pentaerythritol (C5H12O4), under 4 GPa pressure by HSE06+D3 → me* 0.77 m₀
Cs2KAg3O6 (C2/m) by PBEsol (remark: doubtful) → me* 1.06 m₀
B2PAs (I-42d), +0.8% [001] uniaxial strain by GFN1-xTB (tight binding) → me* 0.40 m₀
MnH12TeO9 (R3), under 3 GPa pressure by PBEsol → me* 1.54 m₀
O (oxygen) (C2/m), under 6 GPa pressure by r²SCAN+D3(BJ) → me* 1.17 m₀
B2GaAl2N5 (I-4m2) by r2SCAN → me* 0.42 m₀
Pb2H2Cl4 (P2_1/c) by HSE06 → me* 0.88 m₀
NaInAsH (P63mc) by EV93 → me* 0.12 m₀
KLaHf2O6 (Amm2) by TPSS → me* 0.60 m₀
Mg3La2O6 (R3m) by HSE06 → me* 0.57 m₀
Li3Nb2S11 (C2/c) by r2SCAN → me* 1.47 m₀
CdSnO2 (Pmm2), under 8 GPa pressure by r2SCAN → me* 0.28 m₀
ZnCdTe2 (P-4m2), -3% [110] uniaxial strain by PBEsol → me* 0.07 m₀
Ag2CaSiS4 (Pmn2_1) by r2SCAN → me* 0.27 m₀
Cd3Pb2Se4Te (R3m) by HSE06 (remark: doubtful) → me* 0.25 m₀
carbon tetrafluoride phase II, under 1 GPa pressure by LDA → me* 1.38 m₀
InGaS2 (P3m1) by r2SCAN → me* 0.21 m₀
YSc2InN4 (Cm) by PBEsol → me* 0.41 m₀
SrMoO4 (C2/c), on the lattice of HgMoO4 by PBEsol → me* 1.80 m₀
CH2ClI (Pna2_1), +1% biaxial strain parallel to (001) by r2SCAN → me* 1.43 m₀
CSe2 (carbon diselenide) (Cmce) by HSE06+D3 (remark: doubtful) → me* 1.49 m₀
Ba2La2ZnW2O12 (R-3) by OFR2 → me* 2.21 m₀
scheelite-type barium tungstate by mBEEF (remark: doubtful) → me* 2.99 m₀
HfZrSeO5 (Pm), -0.5% [010] uniaxial strain by MVS (remark: doubtful: the differences between the cells may be largely numerical noise or rounding) → me* 0.59 m₀